Computed values

GW (G0W0@PBE) predicts that trigonal AsB₂P (space group P3m1) has a calculated direct band gap of 3.232 eV.
PET-OMAD-S (machine-learned potential) gives rhombohedral Hg₃MgS₄ (space group R3m) a modulus of rigidity (Hill average) of 14.50 GPa, a polycrystalline Young's modulus (Hill) of 40.14 GPa, an elastic stiffness c11 of 83.16 GPa, an elastic stiffness c12 of 48.66 GPa, an elastic stiffness c13 of 42.40 GPa and an elastic stiffness c33 of 86.47 GPa.
PBEsol predicts that monoclinic CrCuS₃Sr (space group P2₁/m) (90° spin spiral) has a largest on-site spin moment of 2.710 μ_B and an E − E(FM start) of 38.50 meV per Cr atom.
MACE-MPA-0 (machine-learned potential) gives tetragonal La₂O₂Sn (space group I4/mmm) (remark: without LO-TO splitting) a highest optical phonon frequency at Γ of 427 1/cm.